r2SCAN+rVV10 gives Sc2ZrSiP2S12 in No. 2 a G-modulus of 15 GPa and a Young's modulus (Y) of 37 GPa.
DFT-r2SCAN gives Ta4VB2As in No. 140 a G-modulus of 167.8 GPa and a Young's modulus (Y) of 413 GPa.
DFT-r2SCAN predicts that Ba2MgC6O6N6 in No. 148 has a G-modulus of 35 GPa and a Young's modulus (Y) of 89 GPa.
DFT-r2SCAN predicts that Ba5AuSb3 in No. 193 has a G-modulus of 12 GPa and a Young's modulus (Y) of 33 GPa.
r2SCAN+rVV10 predicts that ZnInPTe in No. 156 has a G-modulus of 28 GPa and a Young's modulus (Y) of 72 GPa.
DFT-r2SCAN gives YNiZn4 in No. 194 a G-modulus of 54 GPa and a Young's modulus (Y) of 138 GPa.
DFT-r2SCAN predicts that Ta3Fe6ZnGeSb in No. 44 has a G-modulus of 96 GPa and a Young's modulus (Y) of 242 GPa.
DFT-r2SCAN predicts that Be3Zr2O7 in P-421m has a G-modulus of 115 GPa and a Young's modulus (Y) of 289 GPa.
r2SCAN+U predicts that Li3Fe2O5 in Cm has a G-modulus of 87 GPa and a Young's modulus (Y) of 211 GPa.
r2SCAN+rVV10 gives α-silver gallate a G-modulus of 48 GPa and a Young's modulus (Y) of 132 GPa.
DFT-r2SCAN gives Si2O3F2 in No. 166 a G-modulus of 29 GPa and a Young's modulus (Y) of 73 GPa.
r2SCAN+U predicts that V2O3 (vanadium trioxide) in No. 61 has a G-modulus of 96 GPa and a Young's modulus (Y) of 251 GPa. In experiments on V2O3 (α-Al2O3 type (trigonal), R-3c), the shear modulus is 81.2 GPa (single crystal, 298 K, Hill average, ultrasonic pulse).
r2SCAN+rVV10 predicts that SiS in Pmna has a G-modulus of 24 GPa and a Young's modulus (Y) of 57 GPa.
DFT-r2SCAN predicts that LiZnP (lithium zinc phosphide) in No. 216 has a G-modulus of 57 GPa and a Young's modulus (Y) of 135 GPa.
DFT-r2SCAN gives Nb3VBe4B4 in No. 187 a G-modulus of 211 GPa and a Young's modulus (Y) of 485 GPa.
DFT-r2SCAN gives Cu2SiS3 in No. 44 a G-modulus of 38 GPa and a Young's modulus (Y) of 101 GPa.
DFT-r2SCAN predicts that Mn2FeGa in No. 123 has a G-modulus of 60 GPa and a Young's modulus (Y) of 150 GPa.
DFT-r2SCAN gives phase II anhydrous sodium sulfate a G-modulus of 24 GPa and a Young's modulus (Y) of 62 GPa. In the lab, Na2SO4 (thenardite, Fddd) shows a shear modulus of 22.3 GPa (single crystal, 298 K, isotropic average).
DFT-r2SCAN gives BeAlBO4 in No. 62 a G-modulus of 181 GPa and a Young's modulus (Y) of 437 GPa.
r2SCAN+U gives MgFe4O5 in No. 2 a G-modulus of 66 GPa and a Young's modulus (Y) of 174 GPa.
r2SCAN+rVV10 predicts that AgBr (silver(I) bromide) in No. 194 has a G-modulus of 7 GPa and a Young's modulus (Y) of 21 GPa. As measured, AgBr (Fm-3m) has a shear modulus of 8.8 GPa and a Young's modulus of 24.7 GPa.
DFT-PBEsol predicts that Sc2ZrFe2Ru4Sb3 in No. 139 has a G-modulus of 97 GPa and a Young's modulus (Y) of 250 GPa.
DFT-r2SCAN gives Ti3BiN in No. 221 a G-modulus of 70 GPa and a Young's modulus (Y) of 179 GPa.
r2SCAN+U predicts that Al2VO4 in I-42d has a G-modulus of 106 GPa and a Young's modulus (Y) of 274 GPa.